First-principles data

HSEsol predicts that Y2Au2Ga in Cmmm (remark: without LO-TO splitting) has a highest Γ-point phonon frequency of 179 cm-1.
SevenNet-0 (machine-learned potential) gives GeSn2 in P3m1 (remark: without LO-TO splitting) a highest Γ-point phonon frequency of 204 cm-1.
PBEsol gives RuTa₅ in C2/m (under uniaxial strain of +3% in the [010] direction, other dimensions fixed) (remark: without LO-TO splitting) a highest Γ-point phonon frequency of 196 cm-1.
r2SCAN gives Zn₃HgSe₃Te in R3m (remark: without LO-TO splitting) a highest Γ-point phonon frequency of 232 cm-1.
PBEsol predicts that Hg₂Cd₂SnSe₅ in I4̄m2 (remark: without LO-TO splitting) has a highest Γ-point phonon frequency of 178 cm-1.
vdW-DF2 gives VNO₂F₆ in Cmmm (remark: without LO-TO splitting) a highest Γ-point phonon frequency of 2186 cm-1.
PBEsol predicts that Zn₃MgS₃Se in Amm2 (ε_biax = -1% in the (001) plane) (remark: without LO-TO splitting) has a highest Γ-point phonon frequency of 355 cm-1.
MACE-MPA-0 (machine-learned potential) predicts that Cu₂LaSi₃ in P6/mmm (remark: without LO-TO splitting) has a highest Γ-point phonon frequency of 273 cm-1.
PBEsol gives Cd₂Ir in Fm3̄m (remark: without LO-TO splitting) a highest Γ-point phonon frequency of 149 cm-1.
r2SCAN predicts that PbBa₂F₆ in Immm (remark: without LO-TO splitting) has a highest Γ-point phonon frequency of 311 cm-1.
r2SCAN+rVV10 predicts that Zr2SSe2Te in P3m1 (remark: without LO-TO splitting) has a highest Γ-point phonon frequency of 304 cm-1.
r2SCAN gives In5AlSb4As2 in P3m1 (remark: without LO-TO splitting) a highest Γ-point phonon frequency of 301 cm-1.
r2SCAN predicts that ordered Sn₀.₄Si₀.₁Ge₀.₅ in R3m (P = 0.5 GPa) (remark: without LO-TO splitting) has a highest Γ-point phonon frequency of 369 cm-1.
PBEsol predicts that Ti3Sb in Pm-3n (remark: without LO-TO splitting) has a highest Γ-point phonon frequency of 302 cm-1.
MACE-MPA-0 (machine-learned potential) gives VW₅N₆ in P6̄m2 (remark: without LO-TO splitting) a highest Γ-point phonon frequency of 577 cm-1.
r2SCAN gives hafnium disilicide in P6₂22 (constrained to the VSi₂ lattice) (remark: without LO-TO splitting) a highest Γ-point phonon frequency of 490 cm-1.
r2SCAN gives InNi₂Au in I4̄m2 (remark: without LO-TO splitting) a highest Γ-point phonon frequency of 202 cm-1.
LDA predicts that ZnPtScMg in F4̄3m (remark: without LO-TO splitting) has a highest Γ-point phonon frequency of 281 cm-1.
PBEsol gives ZnCd₆S₇ in R3m (remark: without LO-TO splitting) a highest Γ-point phonon frequency of 322 cm-1.
PBEsol predicts that CdPb₂S₂Se in P3̄m1 (remark: without LO-TO splitting) has a highest Γ-point phonon frequency of 238 cm-1.
PBEsol gives SnGe5 in Imm2 (+1.5% biaxial strain in the (010) plane) (remark: without LO-TO splitting) a highest Γ-point phonon frequency of 268 cm-1.
HSE06 predicts that Ge₃Si₂C₃ in Fmm2 (remark: without LO-TO splitting) has a highest Γ-point phonon frequency of 744 cm-1.
PBEsol gives MgK₂Te₂ in Ibam (remark: without LO-TO splitting) a highest Γ-point phonon frequency of 289 cm-1.
PBEsol predicts that Mg4LaY in F-43m (-4.5% biaxial strain in the (110) plane, other dimensions held) (remark: without LO-TO splitting) has a highest Γ-point phonon frequency of 368 cm-1.
HSE06 predicts that Au₄Nb in I4/m (uniaxial strain ∥ [001]: -2.4%) (remark: without LO-TO splitting) has a highest Γ-point phonon frequency of 164 cm-1.
r2SCAN gives NbBiBa₂O₆ in C2/m (uniaxial strain ∥ [001]: +1.6%) (remark: without LO-TO splitting) a highest Γ-point phonon frequency of 744 cm-1.
MACE-MPA-0 (machine-learned potential) predicts that Hg₃SSe₂ in P3m1 (remark: without LO-TO splitting) has a highest Γ-point phonon frequency of 242 cm-1.
LDA predicts that SnGe6Si in P3m1 (at 1.5 GPa) (remark: without LO-TO splitting) has a highest Γ-point phonon frequency of 379 cm-1.
PBEsol predicts that Pb₃SnIr₂ in Pn3̄m (+1.5% shear, axes [001] and [110]) (remark: doubtful: the k-mesh, or the interpolation on it, may be too coarse; without LO-TO splitting) has a highest Γ-point phonon frequency of 141 cm-1.
HISS predicts that GaCu₂Mg in P4/mmm (+1.2% shear, axes [100] and [001]) (remark: without LO-TO splitting) has a highest Γ-point phonon frequency of 294 cm-1.
MACE-MPA-0 (machine-learned potential) predicts that Co₃BeTa₂ in R3̄m (remark: without LO-TO splitting) has a highest Γ-point phonon frequency of 528 cm-1.
MACE-MPA-0 (machine-learned potential) predicts that AlMnV in I4mm (remark: without LO-TO splitting) has a highest Γ-point phonon frequency of 343 cm-1.